Simulation summary

1. Ru(cyclo[C(CHCH3)CHCHCHCH])(EtCp) adsorbed on Ru(10-11): r2SCAN+rVV10//rev-vdW-DF2 (remark: the same calculation in rev-vdW-DF2 missed its lab check) formation energy with Ru(s), CH₄(g) and H₂(g) as reference states 11.37 eV
2. Cl_i in a-In₂O₃, at a site where it relaxes in charge state -1 to a chloride ion with Cl–In bond lengths of 2.58, 2.60 and 2.96 Å, Fermi level at the CBM, relative to ½Cl₂: HSE06 (relaxed in HSE06) (remark: a learned potential made the glass; not checked against measurements; one site in one model) E_form, charge state -1 -0.11 eV
3. Al(iPr-amd)I adsorbed on Al-terminated θ-CuAl2(001), iPr-amd: N,N'-diisopropylacetamidinate: r2SCAN+rVV10//rev-vdW-DF2 (remark: the same calculation in rev-vdW-DF2 missed its lab check) formation energy w.r.t. Al(s) + CH₄(g) + NH₃(g) + HI(g) + H₂(g) 4.19 eV
4. adsorbed CH₃C(CH)CH on Al/Ni-terminated NiAl(110): r2SCAN+rVV10//rev-vdW-DF2 (remark: the same calculation in rev-vdW-DF2 missed its lab check) formation energy relative to CH₄(g) and H₂(g) 4.42 eV
5. adsorbed CCCC on Al/Rh-terminated RhAl(110): optB88-vdW//rev-vdW-DF2 (remark: the same calculation in rev-vdW-DF2 missed its lab check) formation energy relative to CH₄(g) and H₂(g) 8.01 eV
6. oxygen vacancy (V_O) in amorphous indium gallium oxide with In:Ga = 1:1, averaged over sites, Fermi level at EC, chemical potential from ½O₂: r2SCAN meta-GGA (remark: a learned potential made the glass; not checked against measurements; some of its traps are shallow in r2SCAN, and may ionise in a larger cell) E_form, charge state 0 3.74 eV
7. interstitial O in amorphous In-Zn oxide (In:Zn = 1:5), at a site where it rests at charge 0 as a peroxide ion, with O bonded to Zn at 1.99 Å, In at 2.21 Å, and O bonded to Zn at 2.03 Å, In at 2.20 Å, In at 2.47 Å, Fermi level at the conduction band minimum, against ½O2: r2SCAN meta-GGA (remark: a learned potential made the glass; not checked against measurements, and a related check on crystals missed; one site in one model) E_form, charge state 0 0.53 eV, E_form, charge state -2 -0.56 eV
8. single-atom vacancy on body-centred cubic Mo(110), non-reconstructed surface: DFT (PBEsol) (remark: not checked against measurements) formation energy relative to the bulk 1.54 eV
9. SiI₂N(C(CH₃)(NCH(CH₃)₂))(CH(CH₃)₂)(ad) on the (111) face of NiSi ending in a mixed Ni–Si layer: r2SCAN+rVV10//rev-vdW-DF2 (remark: the same calculation in rev-vdW-DF2 missed its lab check) ΔEf (references: CH₄(g), NH₃(g), SiH₄(g), HI(g), H₂(g)) 3.11 eV
10. NH₂NH adsorbed on NH-precovered Rh(111) with 7.9 NH per nm², slab area 1.01 × 10⁻¹⁴ cm² per cell: r2SCAN+rVV10//rev-vdW-DF2 (remark: the same calculation in rev-vdW-DF2 missed its lab check on clean surfaces; the slab's lower magnetic state isn't used) formation energy relative to NH₃(g) and H₂(g) 2.14 eV, E_ads − E_ads(clean surface), positive if weaker 1.71 eV
11. surface-bound SiCl on (210)-oriented HfSi (silicon termination, axial lengths b < c < a): RPBE//rev-vdW-DF2 (remark: the same calculation in rev-vdW-DF2 missed its lab check; some starts fell apart, so it may be short-lived) E_f [SiH₄(g)/HCl(g)/H₂(g) reference] -0.73 eV
12. H interstitial in amorphous Ga-Zn-O (Ga:Zn = 5:1), averaged over sites, Fermi level at EC, chemical potential from ½H₂: r2SCAN meta-GGA (remark: a learned potential made the glass; not checked against measurements; some of its traps are shallow in r2SCAN, and may ionise in a larger cell) E_form, charge state -1 0.62 eV
13. oxygen interstitial in melt-quenched amorphous InGaZnO₄ (3 K/ps), at a site where it rests at charge 0 as a peroxide ion, with O bonded to In at 2.19 Å, In at 2.22 Å, Zn at 2.26 Å, and O bonded to Ga at 2.10 Å, Zn at 2.11 Å, Fermi level at the conduction band minimum, against ½O2: DD-PBE0 (remark: a learned potential made the glass; not checked against measurements, and a related check on crystals missed; a single hole may be bound too weakly; one site in one model) E_form, charge state -1 -0.18 eV
14. Al(CH3CH(CH3)O) adsorbed on Al-terminated γ-TiAl(110): RPBE//rev-vdW-DF2 (remark: the same calculation in rev-vdW-DF2 missed its lab check) formation energy (reference phases: Al(s), CH₄(g), H₂O(g), H₂(g)) 1.46 eV
15. BCl on Co(0001): rev-vdW-DF2 (remark: this method missed its lab check) E_f [BH₃(g)/HCl(g)/H₂(g) reference] -2.18 eV
16. H adatom on Ir(211) already carrying 9.1 NH species/nm², slab area 1.09 × 10⁻¹⁴ cm² per cell: r2SCAN+rVV10//rev-vdW-DF2 (remark: the same calculation in rev-vdW-DF2 missed its lab check on clean surfaces; the layer rearranges into a higher form than its reference, and a lower one may exist) E_f [reference species: H₂(g)] -0.45 eV, E_ads − E_ads(clean surface), positive if weaker 0.47 eV
17. Cl interstitial in amorphous In-Zn-O (In:Zn = 1:3), at a site where it rests at charge -1 as a chloride ion, with Cl bonded to Zn at 2.42 Å, Zn at 2.48 Å, Zn at 2.49 Å, Zn at 2.65 Å, Fermi level at the conduction band minimum, against ½Cl2: HSE06 hybrid DFT (remark: a learned potential made the glass; not checked against measurements; one site in one model) E_form, charge state -1 -0.11 eV
18. O vacancy near the o-Hf₀.₅Zr₀.₅O₂(100)/a-SiO₂ interface, 4.4 Å into the amorphous SiO2 from interface 1, at a site bonded to 2 Si, Fermi level at the VBM of orthorhombic Hf0.5Zr0.5O2, against O2 molecules: r2SCAN meta-GGA (remark: one site in one model; not checked against measurements) E_form(q = +1) 2.53 eV, E_form(q = 0) 5.96 eV
19. adsorbed BC on Al/Ir-terminated IrAl(110): rev-vdW-DF2 (remark: this method missed its lab check) E_f [BH₃(g)/CH₄(g)/H₂(g) reference] 1.21 eV
20. interstitial O₂ in amorphous Ga-Zn-O (Ga:Zn = 2:1), at a site next to a void, relaxing in charge state 0 to triplet O₂ with one O–Zn bond of 2.34 Å and the other O not bonded to any metal, Fermi level at the CBM, relative to O₂ gas: DD-PBE0 (remark: a learned potential made the glass; not checked against measurements, and a related check on crystals missed; without dispersion; one site in one model) E_form, charge state -1 -0.58 eV, E_form, charge state -2 -1.74 eV
21. surface-bound NH on (210)-oriented TiSi (silicon termination, axial lengths b < c < a): optB88-vdW//rev-vdW-DF2 (remark: the same calculation in rev-vdW-DF2 missed its lab check) formation energy relative to NH₃(g) and H₂(g) -1.00 eV
22. interstitial O near the interface of SiO2 on Si3N4, 1.9 Å into the amorphous SiO2 from interface 1, bonded to 2 Si at charge +2, bonded to 2 Si at charge -2, Fermi level at the VBM of amorphous Si3N4, against O2 molecules: HISS (remark: one site in one model; includes a wider rearrangement of the stack; not checked against measurements) E_form(q = -2) 4.72 eV
23. ZnF on W(110): RPBE//rev-vdW-DF2 (remark: the same calculation in rev-vdW-DF2 missed its lab check; some starts fell apart, so it may be short-lived) formation energy with Zn(s), HF(g) and H₂(g) as reference states -1.07 eV
24. CHCCH adsorbed on Co/Si-terminated CoSi2(110): RPBE//rev-vdW-DF2 (remark: the same calculation in rev-vdW-DF2 missed its lab check) formation energy relative to CH₄(g) and H₂(g) 4.88 eV
25. adsorbed SiH₂Cl on Si/Ti-terminated Ti₅Si₃(0001): RPBE//rev-vdW-DF2 (remark: the same calculation in rev-vdW-DF2 missed its lab check; the program warned about an electronic state) E_f [SiH₄(g)/HCl(g)/H₂(g) reference] -2.21 eV
26. Si-terminated MoSi₂(10-11) slab (hexagonal bulk structure) with CH₂N adsorbed: RPBE//rev-vdW-DF2 (remark: the same calculation in rev-vdW-DF2 missed its lab check) E_f [CH₄(g)/NH₃(g)/H₂(g) reference] 1.81 eV
27. CH₂C(O)CHC(O)CHO on Cu(111): RPBE//rev-vdW-DF2 (remark: the same calculation in rev-vdW-DF2 missed its lab check; some starts fell apart, so it may be short-lived) E_f [CH₄(g)/H₂O(g)/H₂(g) reference] 10.27 eV
28. CH₃C(CH₃)NCCH₂ adsorbed on the Si-terminated NiSi₂(111) surface: r2SCAN+rVV10//rev-vdW-DF2 (remark: the same calculation in rev-vdW-DF2 missed its lab check) E_f [CH₄(g)/NH₃(g)/H₂(g) reference] 5.25 eV
29. Mo(NH₃)(PF₃)₂ on Mo/N-terminated β-Mo₂N(001): RPBE//rev-vdW-DF2 (remark: the same calculation in rev-vdW-DF2 missed its lab check; some starts fell apart, so it may be short-lived) formation energy w.r.t. Mo(s) + HF(g) + PH₃(g) + NH₃(g) + H₂(g) -2.56 eV
30. acac adsorbed on Al/Co-terminated CoAl(110), acac: acetylacetonate: r2SCAN+rVV10//rev-vdW-DF2 (remark: the same calculation in rev-vdW-DF2 missed its lab check; the slab's lower magnetic state isn't used) E_f [CH₄(g)/H₂O(g)/H₂(g) reference] 3.83 eV
31. NH2NH adsorbed on Ni(111): optB88-vdW//rev-vdW-DF2 (remark: the same calculation in rev-vdW-DF2 missed its lab check) formation energy relative to NH₃(g) and H₂(g) 0.62 eV
32. N_O in amorphous In-Ga-Zn-O (In:Ga:Zn = 2:1:3), oxygen position formerly bound to gallium (1.78 Å) and zinc (1.88, 1.97 Å), electron chemical potential at the CBM, atomic references ½N₂ and ½O₂: HISS (remark: a learned potential made the glass; not checked against measurements, and a related check on crystals missed; one site in one model) E_form, charge state +1 5.61 eV, E_form, charge state -1 4.14 eV